Hf(NMe2)4 adsorbed on GaN(10-10), with one F on each top Ga and one H on each top N, coverage 1.01 per nm², reacted: HfC8H25N4 (with H from the surface, on F)
functional: ωB97M-V//r2SCAN+rVV10
remark: not checked against measurements; other products may be lower
reactive adsorption energy E_ads vs. gas-phase adsorbate (more negative = stronger binding): -2.61 eV

OH adsorbed on hydroxylated α-Al2O3(0001), with 5.1 terminal OH and 5.1 bridging OH per nm², coverage 0.73 per nm², reacted: OH2 (with H from the surface, on Al)
functional: rev-vdW-DF2//r2SCAN+rVV10
remark: not checked against measurements; other products may be lower
reactive adsorption energy E_ads vs. gas-phase adsorbate (more negative = stronger binding): -1.61 eV

BCl3 adsorbed on bare RuO2(110), coverage 0.85 per nm², reacted: split into BCl2 (on O and Ru) and Cl (on Ru), 1 B-Cl bond opened
functional: vdW-DF2
remark: the same calculation in r2SCAN+rVV10 missed its lab check; other products may be lower
reactive adsorption energy E_ads vs. gas-phase adsorbate (more negative = stronger binding): -2.60 eV

acetic acid adsorbed on bare Ge(111), with adatoms and rest atoms (2×2), coverage 0.60 per nm², reacted: 1 of its O on 1 Ge, 1 of its C on 1 Ge, inserted into a surface bond, and in the surface 1 Ge-Ge bond opened
functional: rev-vdW-DF2//r2SCAN+rVV10
remark: the same calculation in r2SCAN+rVV10 missed its lab check; other products may be lower
reactive adsorption energy E_ads vs. gas-phase adsorbate (more negative = stronger binding): -0.31 eV

SiMe3(NHSiMe3) adsorbed on bare wurtzite ZnO(10-10), coverage 0.54 per nm², reacted: split into Si2C5H16N (on O and Zn) and CH3 (on Zn), 1 Si-C bond opened
functional: HSE06-D3//r2SCAN+rVV10
remark: not checked against measurements; other products may be lower
reactive adsorption energy E_ads vs. gas-phase adsorbate (more negative = stronger binding): -2.71 eV

SF6 adsorption complex on clean Cu(100), coverage 0.99 per nm², reacted: split into SF3 (unbound) and 3 × F (on Cu), 3 S-F bonds opened
functional: r2SCAN+rVV10
remark: this method missed its lab check; other products may be lower
reactive adsorption energy E_ads vs. gas-phase adsorbate (more negative = stronger binding): -2.66 eV

CH3CH2SH on clean Ni(100), coverage 1.04 per nm², reacted: split into C2H5S (on Ni) and H (on Ni), 1 S-H bond opened
functional: rev-vdW-DF2
remark: the same calculation in r2SCAN+rVV10 missed its lab check; other products may be lower
reactive adsorption energy E_ads vs. gas-phase adsorbate (more negative = stronger binding): -3.20 eV

MoF6 adsorbed on fluorinated bixbyite In2O3(111) with 3.4 bridging F per nm², coverage 0.56 per nm², reacted: split into MoOF5 (with O from the surface, on In) and F (on In), 1 Mo-F bond opened
functional: ωB97M-V//r2SCAN+rVV10
remark: not checked against measurements; other products may be lower
reactive adsorption energy E_ads vs. gas-phase adsorbate (more negative = stronger binding): -2.89 eV

MoCl5 adsorbed on α-cristobalite SiO2(101) with 4.9 Si-CH3 per nm², coverage 0.61 per nm², reacted: split into MoCH3Cl4 (with CH3 from the surface, unbound) and Cl (on Si), 1 Mo-Cl bond opened
functional: HSE06-D3//r2SCAN+rVV10
remark: not checked against measurements; other products may be lower
reactive adsorption energy E_ads vs. gas-phase adsorbate (more negative = stronger binding): -0.62 eV

AsH3 adsorbed at the bare (10-10) facet of AlN, coverage 1.08 per nm², reacted: split into AsH2 (on Al) and H (on N), 1 As-H bond opened
functional: r2SCAN+rVV10
remark: not checked against measurements; other products may be lower
reactive adsorption energy E_ads vs. gas-phase adsorbate (more negative = stronger binding): -2.13 eV

SiH2Cl2 adsorbed at the bare (110) facet of IrO2, coverage 0.83 per nm², reacted: split into SiHCl (on Ir and O), H (on O) and Cl (on Ir), 1 Si-H and 1 Si-Cl bonds opened
functional: rev-vdW-DF2
remark: the same calculation in r2SCAN+rVV10 missed its lab check; the thin slab distorts; other products may be lower
reactive adsorption energy E_ads vs. gas-phase adsorbate (more negative = stronger binding): -4.21 eV

Si2Cl6 adsorption complex on clean Pt(111), coverage 0.94 per nm², reacted: split into SiCl3 (on Pt), SiCl2 (on Pt) and Cl (on Pt), 1 Si-Si and 1 Si-Cl bonds opened
functional: rev-vdW-DF2
remark: the same calculation in r2SCAN+rVV10 missed its lab check; other products may be lower
reactive adsorption energy E_ads vs. gas-phase adsorbate (more negative = stronger binding): -3.55 eV

SiH2Cl2 on pristine rutile-type GeO2(110), coverage 0.93 per nm², reacted: split into SiHCl2 (on O) and H (on O), 1 Si-H bond opened
functional: r2SCAN+rVV10
remark: not checked against measurements; electrons probably enter the slab's conduction band, so it's sensitive to the cell and method; depends on the slab's thickness; other products may be lower
reactive adsorption energy E_ads vs. gas-phase adsorbate (more negative = stronger binding): -1.20 eV

ZnEt2 adsorbed on β-Si3N4(0001) with 6.0 Cl and 6.0 NH per nm², coverage 0.67 per nm², reacted: split into ZnC2H5Cl (with Cl from the surface, unbound) and C2H5 (on Si), 1 Zn-C bond opened
functional: ωB97M-V//r2SCAN+rVV10
remark: not checked against measurements; other products may be lower
reactive adsorption energy E_ads vs. gas-phase adsorbate (more negative = stronger binding): -1.25 eV

adsorbed SiH2Cl2 on a hydroxylated monoclinic ZrO2(-111) slab with 2.3 terminal OH, 2.3 bridging OH and 2.3 H2O per square nanometre, coverage 0.75 per nm², reacted: split into SiH2 (on O) and 2 × Cl (on Zr), 2 Si-Cl bonds opened
functional: r2SCAN+rVV10
remark: not checked against measurements; other products may be lower
reactive adsorption energy E_ads vs. gas-phase adsorbate (more negative = stronger binding): -1.96 eV

SiF4 on the unpassivated (111) face of bixbyite-phase Y2O3, coverage 0.52 per nm², reacted: split into SiF3 (on O and Y) and F (on Y), 1 Si-F bond opened
functional: HSE06-D3//r2SCAN+rVV10
remark: not checked against measurements; other products may be lower
reactive adsorption energy E_ads vs. gas-phase adsorbate (more negative = stronger binding): -3.04 eV

H2 adsorption complex on clean Pd(111), coverage 0.95 per nm², reacted: split into 2 × H (on Pd), 1 H-H bond opened
functional: rev-vdW-DF2
remark: the same calculation in r2SCAN+rVV10 missed its lab check; other products may be lower
reactive adsorption energy E_ads vs. gas-phase adsorbate (more negative = stronger binding): -1.14 eV

InMe3 adsorbed on GaAs(100)-(2×2), ending in As-S pairs, coverage 0.78 per nm², reacted: split into InC2H6 (on As and S) and CH3 (on As), 1 In-C bond opened
functional: r2SCAN+rVV10
remark: not checked against measurements; other products may be lower
reactive adsorption energy E_ads vs. gas-phase adsorbate (more negative = stronger binding): -1.97 eV

SOCl2 on the fully Si–H terminated Si(111) surface, coverage 0.87 per nm², reacted: split into SOCl (on Si) and Cl (on Si), 1 S-Cl bond opened
functional: HSE06-D3//r2SCAN+rVV10
remark: not checked against measurements; other products may be lower
reactive adsorption energy E_ads vs. gas-phase adsorbate (more negative = stronger binding): -1.07 eV

SF4/monoclinic HfO2(-111) adsorption system, bare surface, coverage 0.76 per nm², reacted: split into SF3 (on Hf and O) and F (on Hf), 1 S-F bond opened
functional: rev-vdW-DF2//r2SCAN+rVV10
remark: not checked against measurements; other products may be lower
reactive adsorption energy E_ads vs. gas-phase adsorbate (more negative = stronger binding): -2.61 eV

EtSH adsorbed on hydroxylated tetragonal SrTiO3(001), SrO-ended, with 3.3 OH that bridge two Sr and 3.3 lattice OH per nm², coverage 0.83 per nm², reacted: split into C2H5S (on Sr) and H (on O), 1 S-H bond opened
functional: rev-vdW-DF2//r2SCAN+rVV10
remark: not checked against measurements; the real surface's reconstruction is left out; the surface is metastable, as it has a lower form; other products may be lower
reactive adsorption energy E_ads vs. gas-phase adsorbate (more negative = stronger binding): -1.05 eV

WOCl4 adsorption complex on clean Rh(111), coverage 1.01 per nm², reacted: split into WOCl2 (on Rh) and 2 × Cl (on Rh), 2 W-Cl bonds opened
functional: r2SCAN+rVV10
remark: this method missed its lab check; other products may be lower
reactive adsorption energy E_ads vs. gas-phase adsorbate (more negative = stronger binding): -4.55 eV

W(NtBu)2(NMe2)2 adsorbed on bare rutile TiO2(110), coverage 0.65 per nm², reacted: split into WC10H24N3 (on O and Ti) and C2H6N (on Ti), 1 W-N bond opened
functional: HSE06-D3//r2SCAN+rVV10
remark: not checked against measurements; depends on the slab's thickness; other products may be lower
reactive adsorption energy E_ads vs. gas-phase adsorbate (more negative = stronger binding): -3.23 eV

WF6 adsorbed on hydroxylated MgO(111), with 13.1 bridging OH per nm², coverage 1.09 per nm², reacted: split into WOF5 (with O from the surface, unbound) and F (on Mg), 1 W-F bond opened
functional: rev-vdW-DF2//r2SCAN+rVV10
remark: not checked against measurements; other products may be lower
reactive adsorption energy E_ads vs. gas-phase adsorbate (more negative = stronger binding): -2.13 eV

NH2 on the hydrogen-terminated diamond (111) surface (one H per top-layer C atom), coverage 1.14 per nm², reacted: NH3 (with H from the surface, unbound)
functional: r2SCAN+rVV10
remark: not checked against measurements; other products may be lower
reactive adsorption energy E_ads vs. gas-phase adsorbate (more negative = stronger binding): -0.66 eV

GaEt3 adsorbed on bare Ta(110), coverage 0.81 per nm², reacted: split into GaC2H5 (on Ta), C2H5 (on Ta), C2H4 (on Ta) and H (on Ta), 2 Ga-C and 1 C-H bonds opened
functional: r2SCAN+rVV10
remark: this method missed its lab check; other products may be lower
reactive adsorption energy E_ads vs. gas-phase adsorbate (more negative = stronger binding): -5.32 eV

CH3CH2OH on clean Nb(110), coverage 0.81 per nm², reacted: split into C2H5O (on Nb) and H (on Nb), 1 O-H bond opened
functional: rev-vdW-DF2
remark: the same calculation in r2SCAN+rVV10 missed its lab check; other products may be lower
reactive adsorption energy E_ads vs. gas-phase adsorbate (more negative = stronger binding): -3.23 eV

ZnEt2 adsorbed on bare tetragonal W2N(001), of the β-Mo2N type, coverage 0.68 per nm², reacted: split into Zn (on W) and 2 × C2H5 (on W), 2 Zn-C bonds opened
functional: vdW-DF2
remark: the same calculation in r2SCAN+rVV10 missed its lab check; the surface is metastable, as it has a lower form; other products may be lower
reactive adsorption energy E_ads vs. gas-phase adsorbate (more negative = stronger binding): -2.58 eV